r²SCAN run on amorphous In-Ga-Zn oxide (In:Ga:Zn = 2:3:1), O atom (bonded to 1 In and 2 Ga; to 1 In, 1 Ga and 1 Zn without the defect; 2.62 Å from the defect) at interstitial H (charge -1; as H on metal; nearest metals Zn at 1.6 Å, Ga at 1.7 Å, Ga at 3.2 Å, Ga at 3.5 Å and Zn at 3.6 Å) (remark: not checked against measurements; a learned potential made the glass; usually not the lowest form at this charge; without the cell's charged background, about 0.2 eV higher per unit of positive charge; with the core hole its sign may differ) finished: initial-state O 1s binding-energy shift (relative to its element's mean in the defect-free film) = -0.23 eV, initial-state O 1s binding-energy shift (relative to the same atom without the defect) = 0.03 eV
r²SCAN run on non-crystalline Ga2O3, Ga atom (with a share of the trapped electrons; neighbours O at 1.90, 1.92 and 1.93 Å; nearest metal Ga at 2.42 Å; 1.56 Å from the defect) at an O vacancy with one H 2.1 Å away (charge -1; as H on metal; the missing O was bonded to 3 Ga; the metals nearest to the vacant site are Ga at 1.4 Å, Ga at 1.6 Å, Ga at 2.2 Å, Ga at 3.2 Å and Ga at 3.6 Å) (remark: not checked against measurements; a learned potential made the glass; metals trap two of the electrons; without the cell's charged background, about 0.2 eV higher per unit of positive charge; with the core hole its sign may differ) finished: initial-state Ga 1s binding-energy shift (relative to its element's mean in the defect-free film) = -0.05 eV, initial-state Ga 1s binding-energy shift (relative to the same atom without the defect) = 0.06 eV
RPBE//rev-vdW-DF2 run on HBr* → Br* + H*, MoSi2(110) (tetragonal polymorph), Mo/Si-terminated (remark: not checked against measurements) finished: reaction energy (each species adsorbed separately) = -1.19 eV
r²SCAN run on TaN (tantalum(III) nitride) (#187), cleavage fracture on a (10-10) plane decorated with O_N substitutional defects, WC-type structure, 2.95 O per nm² or 1 per 4 primitive cells of the plane, neutral cell, cut between atomic planes 1.70 Å apart, with N outermost on one side and Ta on the other (remark: not checked against measurements; r2SCAN probably overstates the clean faces' magnetism) finished: change in the rigid work of separation per O atom (from the pure crystal's) = -2.94 eV, peak traction (in rigid separation) = 57.3 GPa, relative change in the peak traction (from the pure crystal's) = -9.0 %
PBEsol run on one Al adatom on Al(111) with substitutional Ag at x = 0.25 in the first atomic layer (remark: the same calculation in r2SCAN+rVV10 missed its lab check on metal adatoms; the added element's arrangement is assumed) finished: adsorption energy from the free atom (negative if bound) = -2.786 eV
HSE06 run on monoclinic HfO2, Tc on Hf's site, charge 0, spin 3/2, about C1 symmetry, nucleus: O with 3 Hf at 2.07 to 2.13 Å, 2.71 Å from the atom with the most spin finished: isotropic ¹⁷O hyperfine coupling a = -7.11 MHz, axial ¹⁷O hyperfine coupling b (A∥ = a + 2b) = -2.11 MHz, quadrupole coupling eQVzz/h of ¹⁷O = 1.71 MHz, field-gradient asymmetry η = 0.38, net spin on the atom (in its Voronoi cell) = 0.040 electrons, net s spin on the atom (in its PAW sphere) = 0.003 electrons
optB88-vdW on rev-vdW-DF2 geometries run on bare tetragonal SrTiO3(001), SrO-ended, ordered monolayer of the alcohol C12H26O (R-OH → RO* + H*, R = dodecyl, H* on a surface anion) (remark: this kind of calculation missed its lab check) finished: packing density with the lowest energy per molecule (out of 3.3 and 4.95) = 3.30 molecules/nm²
DD-PBE0 on HSE06 geometries run on wurtzite gallium mononitride (#186), P_N-P_N, charge +1, spin 1/2, about Cs symmetry, nucleus: Ga with 2 N at 1.87 Å and 2 P at 2.23 Å, 2.23 Å from the atom with the most spin (remark: this charge is never the stable one; the sign means little, as η is near 1) finished: quadrupole coupling eQVzz/h of ⁶⁹Ga = 36.3 MHz
HSE06 ΔSCF on r2SCAN geometries run on monoclinic zirconium oxide, Al_Zr-Al_Zr, charge 0, atom: Zr with 6 O at 2.00 to 2.26 Å, 3.6 Å from the defect (remark: such values missed their lab check, which had only other elements) finished: core-level Zr 3d binding-energy shift (relative to the perfect crystal) = 0.03 eV
RPBE on r2SCAN geometries run on Ga on Ta's site in amorphous Ta50Si20N30, mean over sites (remark: not checked against measurements; a learned potential made the glass) finished: substitution energy (against bulk Ga and bulk Ta) = 1.50 eV
harmonic transition-state theory on RPBE//rev-vdW-DF2 run on the reaction N2H4* + F* → NH2NH* + HF* on Rh(111) precovered with 9.9 F per nm², 1.01 nm² cell (remark: an adsorbed state may be short-lived) finished: log10 of the backward rate constant in s⁻¹ (300 °C, per site at unit coverages) = 7.5
r²SCAN run on AlSb (F-43m) with Ge on 1.56% of the Sb sites (2.7×10²⁰ cm⁻³), periodic array of neutral dopants, at the undoped r2SCAN+rVV10 lattice (remark: the same calculation in HSE06 missed its lab check) finished: change from spin-orbit coupling in the optical effective mass (undoped host with as many holes in rigid bands) = 19 %
optB88-vdW on rev-vdW-DF2 geometries run on bare anatase TiO2(101), ordered monolayer of the thiol C6HF5S (R-SH → RS* + H*, R = pentafluorophenyl, H* on a surface anion) (remark: this kind of calculation missed its lab check) finished: packing density with the lowest energy per molecule (out of 2.07, 2.58 and 3.45) = 2.58 molecules/nm²
transition-state theory on HSE06-D3(BJ)//r2SCAN+rVV10 run on amorphous SiO2 with 4.1 OH per nm², reaction O-H* + O-SiMe2Cl* → (O)2SiMe2* + HCl (later ligand exchange; following O-H* + SiMe2Cl2 → O-SiMe2Cl* + HCl; the grafted Si is bonded to one O of the surface), 1.45 nm² cell (remark: r2SCAN+rVV10 missed its lab check on barriers; one patch of a glass that a learned potential made) finished: log10 of the rate constant of crossing the barrier in s⁻¹ (100 °C) = -6.8, log10 of the rate constant of crossing the barrier in s⁻¹ (200 °C) = -2.9, log10 of the rate constant of crossing the barrier in s⁻¹ (300 °C) = -0.4, log10 of the rate constant of crossing the barrier in s⁻¹ (400 °C) = 1.4
rev-vdW-DF2//r2SCAN+rVV10 run on initially unpassivated GaAs(110) with fluorine adsorbed to an areal density of 17.7 atoms/nm², removal of one surface atom as GaF(g), 1.35 nm² cell (remark: not checked against measurements; a rebuilt layer, which a real surface needn't reach; an upper bound) finished: removal energy (at the easiest site found, with any ligands taken from the surface) = 3.52 eV
r2SCAN on r2SCAN+rVV10 geometries run on pristine Cu2O (111) facet, surface Cu atom (bonded to 2 O, and to C and Mo of the adsorbate; 0.8 Å below the adsorbate-free surface's top heavy atom) beside intact adsorbed Mo(CO)6, coverage 0.81 per nm² (remark: another termination may be more stable; the surface is metastable, as it has a lower form; partly dissociated, with a bond stretched by over 18%; includes a rearrangement of the slab; a bond of the surface opens) finished: Bader charge of Cu (ground state) = 0.51 e, Bader charge of Cu (with the core hole, counting its charge) = 1.01 e